Simulation summary

ωB97X-D3(BJ) gives the pre-reaction complex of the gas-phase ligand exchange RhF₆ + SiH₃N(CH₃)₂ → Rh(N(CH₃)₂)F₅ + SiH₃F (quartet state) a distance between the Si and F atoms that become bonded in the reaction of 2.28 Å and a silicon-fluorine bond order from Mayer analysis for the bond that the reaction forms of 0.21.
ωB97X-D3(BJ) gives the transition state for the gas-phase ligand-exchange reaction WOF₄ + SiCl₄ → WOClF₃ + SiCl₃F (singlet pathway) a forming Si–F bond length of 2.14 Å and a Mayer bond order of the forming Si-F bond of 0.32.
ωB97X-D3(BJ) predicts that the vapor-phase conversion of SiF₄ and BBr₃ into SiBrF₃ and BBr₂F by exchange of ligands has a length of the reacting Si–F bond in the first reactant of 1.57 Å, a MBO(Si–F) for the reacting bond in the first reactant of 1.20, a first reactant's Hirshfeld charge on silicon of 0.69 e, a r(B-Br) for the reacting bond of reactant 2 of 1.89 Å, a MBO(B–Br) for the reacting bond in the second reactant of 1.38 and a Hirshfeld charge on B in the second reactant of 0.09 e.